rev-vdW-DF2 run on Al(CH₃)₃Br on the (321) surface of molybdenum (remark: some starts fell apart, so it may be short-lived) finished: net Bader charge of the adsorbate = -0.65 e, adsorbate-induced work function change, one adsorbate per 1.11 nm² = -0.20 eV, upper end of the adsorbate's harmonic vibrational spectrum = 3010 1/cm
r2SCAN+rVV10 run on MgCp2 adsorbed on bare rutile TiO2(110), molecularly adsorbed at 0.87 per nm² (remark: partly dissociated, with a bond stretched by over 18%) finished: net Bader charge of the adsorbate = 0.44 e, adsorption-induced change in vacuum level, ΔE_vac = -0.57 eV
r2SCAN+rVV10 run on O₂ adsorbed on amorphous SiO₂ with 2.1 OSiMe3 and 2.1 OH per nm², molecularly adsorbed at 0.69 per nm² (remark: one small patch, and a learned potential made the glass; the surface is metastable, as it has a lower form; at best metastable, as a reacted form is lower in r2SCAN+rVV10) finished: net Bader charge of the adsorbate = -0.01 e, adsorption-induced change in vacuum level, ΔE_vac = 0.02 eV, adsorbate spin magnetic moment from Hirshfeld partitioning (absolute value) = 1.98 μB
r2SCAN+rVV10 run on (benzene)(1,3-cyclohexadiene)ruthenium adsorbed on Ru(0001), with a quarter layer of O in hcp hollows (2×2), molecularly adsorbed at 0.99 per nm² finished: net Bader charge of the adsorbate = 0.14 e, work function change upon adsorption = -1.37 eV
rev-vdW-DF2 run on CCHC* on CN-precovered Rh(111), 2.0 CN nm⁻², slab cell with a surface area of 1.01 nm² finished: net Bader charge of the adsorbate = -0.54 e, adsorption-induced work function change = -0.10 eV, upper end of the adsorbate's harmonic vibrational spectrum = 3047 1/cm
r2SCAN+rVV10 run on HI adsorbed on bare cubic TaN(100), distorted, coverage 0.65 per nm², intact (remark: the thin slab distorts; the surface is metastable, as it has a lower form; at best metastable, as a reacted form is lower in r2SCAN+rVV10) finished: net Bader charge of the adsorbate = 0.02 e, work function change upon adsorption = -0.22 eV
r2SCAN+rVV10 run on W(NtBu)2(NMe2)2 adsorbed on a free sheet of graphene, coverage 0.77 per nm², intact finished: net Bader charge of the adsorbate = -0.01 e, work function change upon adsorption = -0.15 eV
r2SCAN+rVV10 run on Al(NMe2)3 adsorbed on Si(100)-(2×1), with one Cl on each dimer atom, molecularly adsorbed at 0.85 per nm² (remark: the gap nearly closes, so it's sensitive to the cell and method; at best metastable, as a reacted form is lower in r2SCAN+rVV10) finished: net Bader charge of the adsorbate = 0.05 e, adsorption-induced change in vacuum level, ΔE_vac = -0.11 eV
rev-vdW-DF2 run on CH₃CCHCCH₂(ads) on the mixed Sc–Si termination of ScSi(010) (unit cell edges c < a < b) finished: net Bader charge of the adsorbate = -2.93 e, adsorbate-induced work function change, one adsorbate per 1.16 nm² = 0.03 eV, upper end of the adsorbate's harmonic vibrational spectrum = 2945 1/cm
rev-vdW-DF2 run on COOH adsorbed on Co/Si-terminated CoSi2(110) finished: net Bader charge of the adsorbate = -0.71 e, adsorbate-induced work function change, one adsorbate per 1.21 nm² = -0.13 eV, upper end of the adsorbate's harmonic vibrational spectrum = 3609 1/cm
r2SCAN+rVV10 run on OH on unpassivated, bare Co(0001), molecularly adsorbed at 1.19 per nm² finished: net Bader charge of the adsorbate = -0.62 e, work function change upon adsorption = -0.55 eV, adsorbate spin magnetic moment from Hirshfeld partitioning (absolute value) = 0.11 μB
r2SCAN+rVV10 run on WOCl4 adsorbed on β-Si3N4(0001) with 6.0 NH2 and 6.0 NH per nm², coverage 0.67 per nm², intact (remark: the gap nearly closes, so it's sensitive to the cell and method) finished: net Bader charge of the adsorbate = -0.27 e, adsorption-induced change in vacuum level, ΔE_vac = 1.16 eV
rev-vdW-DF2 run on CCHCHCCHO adsorbed on Ir(111) finished: net Bader charge of the adsorbate = -0.79 e, adsorbate-induced work function change, one adsorbate per 1.03 nm² = -0.89 eV, upper end of the adsorbate's harmonic vibrational spectrum = 3058 1/cm
rev-vdW-DF2 run on c-C(CHCH₂)CHCHCHCH/Ni(111) finished: net Bader charge of the adsorbate = -0.52 e, adsorbate-induced work function change, one adsorbate per 0.85 nm² = -1.28 eV, upper end of the adsorbate's harmonic vibrational spectrum = 3098 1/cm
r2SCAN+rVV10 run on acetylacetone (enol) adsorbed on bare hexagonal La2O3(0001), molecularly adsorbed at 0.83 per nm² (remark: at best metastable, as a reacted form is lower in r2SCAN+rVV10) finished: net Bader charge of the adsorbate = -0.25 e, adsorption-induced change in vacuum level, ΔE_vac = 0.12 eV
rev-vdW-DF2 run on atomic C adsorbed on Al/Ni-terminated NiAl(110) precovered with 4.3 CO per nm², slab cell with a surface area of 0.94 nm² finished: net Bader charge of the adsorbate = -1.82 e, adsorption-induced work function change = 0.00 eV, upper end of the adsorbate's harmonic vibrational spectrum = 738 1/cm
r2SCAN+rVV10 run on SiMe3Cl adsorbed on bare α-Al2O3(0001), coverage 0.73 per nm², intact (remark: at best metastable, as a reacted form is lower in r2SCAN+rVV10) finished: net Bader charge of the adsorbate = 0.01 e, adsorption-induced change in vacuum level, ΔE_vac = -0.73 eV
r2SCAN+rVV10 run on CHF3 adsorbed on bare Cu(111), coverage 1.14 per nm², intact finished: net Bader charge of the adsorbate = -0.05 e, work function change upon adsorption = 0.13 eV
r2SCAN+rVV10 run on Si(OEt)4 adsorbed on fluorinated monoclinic HfO2(-111), with 18.3 F per nm², molecularly adsorbed at 0.76 per nm² (remark: the surface is metastable, as it has a lower form; a bond of the surface opens) finished: net Bader charge of the adsorbate = 0.21 e, adsorption-induced change in vacuum level, ΔE_vac = -1.79 eV
r2SCAN+rVV10 run on H₂O adsorbate on the Ti-terminated face of bare TiN(111), molecularly adsorbed at 1.08 per nm² (remark: the slab's magnetism is unchecked; the slab's magnetism is probably much exaggerated; at best metastable, as a reacted form is lower in r2SCAN+rVV10) finished: net Bader charge of the adsorbate = -0.08 e, work function change upon adsorption = -0.49 eV, adsorbate spin magnetic moment from Hirshfeld partitioning (absolute value) = 0.12 μB
rev-vdW-DF2 run on RuI₂/RuAl(100) (Al-terminated) finished: net Bader charge of the adsorbate = -2.45 e, adsorbate-induced work function change, one adsorbate per 1.07 nm² = 1.26 eV, upper end of the adsorbate's harmonic vibrational spectrum = 176 1/cm
rev-vdW-DF2 run on BO adsorbed on Si-terminated TaSi2(10-12) finished: net Bader charge of the adsorbate = -1.23 e, adsorbate-induced work function change, one adsorbate per 1.53 nm² = -0.08 eV, upper end of the adsorbate's harmonic vibrational spectrum = 1140 1/cm
rev-vdW-DF2 run on AlH3(N(CH3)3) adsorbed on Al-terminated θ-CuAl2(001) precovered with 8.2 Cl per nm², 1.46 nm² cell (remark: the surface itself rearranges) finished: net Bader charge of the adsorbate = -0.06 e, adsorption-induced work function change = -1.00 eV, upper end of the adsorbate's harmonic vibrational spectrum = 3071 1/cm
rev-vdW-DF2 run on Cl adatom on Al/Sc-terminated Al₃Sc(111) at an initial N coverage of 12.1 nm⁻², slab cell with a surface area of 1.16 nm² (remark: the surface itself rearranges; the layer rearranges into a lower form than its reference; the layer has a lower arrangement that the search missed; may include a further rebuilding of the surface) finished: net Bader charge of the adsorbate = -0.85 e, adsorption-induced work function change = 0.32 eV, upper end of the adsorbate's harmonic vibrational spectrum = 255 1/cm
rev-vdW-DF2 run on Ni(CH3NC(CH2)NCH3)(Me-amd) adsorbed on Si-terminated NiSi2(111), Me-amd: N,N'-dimethylacetamidinate finished: net Bader charge of the adsorbate = -1.78 e, adsorbate-induced work function change, one adsorbate per 1.54 nm² = -1.20 eV, upper end of the adsorbate's harmonic vibrational spectrum = 3058 1/cm
rev-vdW-DF2 run on SiH₂Cl on the Ni/Si-terminated (111) surface of NiSi at an initial CH₂CHCH₂ coverage of 1.7 nm⁻², slab cell with a surface area of 1.16 nm² finished: net Bader charge of the adsorbate = -0.15 e, adsorption-induced work function change = 0.29 eV, upper end of the adsorbate's harmonic vibrational spectrum = 2138 1/cm
r2SCAN+rVV10 run on (3-dimethylaminopropyl)dimethylindium adsorbed on hydroxylated β-Ga2O3(010), with 5.8 terminal OH and 5.8 bridging OH per nm², coverage 0.73 per nm², intact (remark: partly dissociated, with a bond stretched by over 18%; a bond of the surface opens) finished: net Bader charge of the adsorbate = 0.35 e, adsorption-induced change in vacuum level, ΔE_vac = -1.14 eV
rev-vdW-DF2 run on SiBr₂Cl on tetragonal MoSi₂(112) with Si termination finished: net Bader charge of the adsorbate = -0.30 e, adsorbate-induced work function change, one adsorbate per 1.24 nm² = 0.42 eV, upper end of the adsorbate's harmonic vibrational spectrum = 522 1/cm